Calculated properties

HSE06 hybrid DFT gives Be1 Cd1 Sb4 Sn2 (#82) an average electron effective mass of 0.17 m0.
r2SCAN meta-GGA gives Ag1 Na1 O2 (#15) (remark: doubtful) an average electron effective mass of 1.40 m0.
r2SCAN meta-GGA gives Ba1 Nb1 O6 Sc1 Sr1 (#8) (remark: doubtful) an average electron effective mass of 0.72 m0.
DFT-LDA gives Ag1 Al1 Ga1 K1 S4 (#82) an average electron effective mass of 0.23 m0.
MS1 predicts that Al1 Ca2 N1 O2 (#36) has an average electron effective mass of 0.37 m0.
TM predicts that GeGaAsSe (P3m1) (remark: doubtful) has an average electron effective mass of 0.24 m0.
LDA (VWN) predicts that Al2AsSb (P-4m2) has an average electron effective mass of 0.11 m0.
HSE06 hybrid DFT gives Zn2CdTe3 (Cmc21) an average electron effective mass of 0.11 m0.
mBEEF predicts that Ca2 Na1 O1 Sb1 (#123) has an average electron effective mass of 0.22 m0.
DFT (PBEsol) gives Mo1 O10 Si2 W1 (#2) (remark: doubtful) an average electron effective mass of 1.08 m0.
r2SCAN meta-GGA gives Si3Ge7 (R3m) an average electron effective mass of 0.27 m0.
LAK predicts that ordered AlAs$_{0.25}$Sb$_{0.75}$ (#156) has an average electron effective mass of 0.16 m0.
DFT (PBEsol) gives Cl1 Cs3 O4 S1 (#215) an average electron effective mass of 0.47 m0.
r²SCAN+D3(BJ)-ATM predicts that Be2 Mg1 S1 Se3 Zn1 (#8) has an average electron effective mass of 0.36 m0.
r2SCAN meta-GGA gives BeLi2Br4 (I-42m) an average electron effective mass of 0.39 m0.
HSE06 hybrid DFT gives Bi1 Cs1 H1 Sc1 (#156) (remark: doubtful) an average electron effective mass of 2.11 m0.
LMBJ predicts that Y2AlInI8 (P-1) (remark: doubtful) has an average electron effective mass of 1.13 m0.
HSE06 hybrid DFT predicts that As1 K2 Li1 (#160) has an average electron effective mass of 0.16 m0.
BEEF-vdW gives Tl5Cl2Br3 (C2/m) (remark: doubtful) an average electron effective mass of 0.39 m0.
DFT (PBEsol) predicts that Ba1 Cd1 Cl2 O2 Pb1 (#8) has an average electron effective mass of 0.88 m0.
r2SCAN meta-GGA predicts that Ba1 F6 Pd1 (#225) (remark: doubtful) has an average electron effective mass of 1.30 m0.
DFT (PBEsol) gives Al2 Ga1 In1 P2 Sb2 (#3) (remark: doubtful: the gap is so narrow that the bands may be inverted) an average electron effective mass of 0.10 m0.
BEEF-vdW predicts that Ba2 La4 O9 Sr1 (#146) has an average electron effective mass of 0.65 m0.
r2SCAN meta-GGA gives BaSrB2O5 (P1) an average electron effective mass of 0.53 m0.